{"compound": "Cu4CrTiO6", "space_group": "Cm, #8", "method": "r²SCAN+U", "mass density [g/cc]": 5.42, "ΔE vs. competing phases [meV per atom]": 28}
{"compound": "Zn2ZrTiTe6", "space_group": "Pm, #6", "method": "r²SCAN+rVV10", "mass density [g/cc]": 6.02, "ΔE vs. competing phases [meV per atom]": 33, "crystal binding energy relative to isolated atoms [eV/atom]": 3.68, "DOS at the Fermi level [per eV per atom]": 0.17}
{"compound": "Ba2Y2S5", "space_group": "Pmc21", "method": "DFT-r2SCAN", "mass density [g/cc]": 4.13, "ΔE vs. competing phases [meV per atom]": 54, "crystal binding energy relative to isolated atoms [eV/atom]": 5.43}
{"compound": "Al5Sb4P", "space_group": "C2", "method": "r²SCAN+rVV10", "mass density [g/cc]": 3.99, "ΔE vs. competing phases [meV per atom]": 27, "crystal binding energy relative to isolated atoms [eV/atom]": 3.65}
{"compound": "LiCr2AlSi2", "space_group": "P4mm, #99", "method": "DFT-r2SCAN", "mass density [g/cc]": 3.60, "ΔE vs. competing phases [meV per atom]": 165, "crystal binding energy relative to isolated atoms [eV/atom]": 3.67, "DOS at the Fermi level [per eV per atom]": 0.44}
{"compound": "FeO3", "space_group": "Pm-3m", "method": "DFT-r2SCAN", "mass density [g/cc]": 3.66, "ΔE vs. competing phases [meV per atom]": 564, "crystal binding energy relative to isolated atoms [eV/atom]": 3.81, "DOS at the Fermi level [per eV per atom]": 0.46}
{"compound": "CaFeRuO4", "space_group": "P2_1/c, #14", "method": "r²SCAN+U", "mass density [g/cc]": 5.73, "ΔE vs. competing phases [meV per atom]": 56}
{"compound": "DyTiGe3", "space_group": "P6_3/mmc, #194", "method": "DFT-r2SCAN", "mass density [g/cc]": 7.42, "ΔE vs. competing phases [meV per atom]": 37, "DOS at the Fermi level [per eV per atom]": 0.24}
{"compound": "Lu2RuO5", "space_group": "C2/c, #15", "method": "DFT-r2SCAN", "mass density [g/cc]": 8.99, "ΔE vs. competing phases [meV per atom]": 88, "crystal binding energy relative to isolated atoms [eV/atom]": 6.43}
{"compound": "Mg3Zn2O5", "space_group": "I4/mmm", "method": "DFT-r2SCAN", "mass density [g/cc]": 3.89, "ΔE vs. competing phases [meV per atom]": 224, "crystal binding energy relative to isolated atoms [eV/atom]": 4.44}
{"compound": "CoSe2", "space_group": "P-3m1, #164", "method": "r²SCAN+rVV10", "mass density [g/cc]": 6.76, "ΔE vs. competing phases [meV per atom]": 55, "crystal binding energy relative to isolated atoms [eV/atom]": 3.77, "DOS at the Fermi level [per eV per atom]": 0.55, "observed": "CoSe2 (trogtalite, Pa-3): density = 7.162 g/cm³ (298 K, X-ray cell volume)"}
{"compound": "Pb3TiO4", "space_group": "P42/mbc", "method": "r²SCAN+U+rVV10", "mass density [g/cc]": 8.37, "ΔE vs. competing phases [meV per atom]": 408, "DOS at the Fermi level [per eV per atom]": 0.26}
{"compound": "Nb11MoSb4", "space_group": "P-4m2", "method": "DFT-r2SCAN", "mass density [g/cc]": 9.15, "ΔE vs. competing phases [meV per atom]": -2, "crystal binding energy relative to isolated atoms [eV/atom]": 5.76, "DOS at the Fermi level [per eV per atom]": 0.28}
{"compound": "Mn2ZnAs2", "space_group": "Ibam", "method": "DFT-r2SCAN", "mass density [g/cc]": 5.16, "ΔE vs. competing phases [meV per atom]": 31, "crystal binding energy relative to isolated atoms [eV/atom]": 3.06}
{"compound": "BeCN2", "space_group": "Pca2_1, #29", "method": "DFT-r2SCAN", "mass density [g/cc]": 2.65, "ΔE vs. competing phases [meV per atom]": 38, "crystal binding energy relative to isolated atoms [eV/atom]": 5.81}
{"compound": "Ge3Sb4", "space_group": "R-3m, #166", "method": "r²SCAN+rVV10", "mass density [g/cc]": 5.93, "ΔE vs. competing phases [meV per atom]": 85, "crystal binding energy relative to isolated atoms [eV/atom]": 3.25, "DOS at the Fermi level [per eV per atom]": 0.15}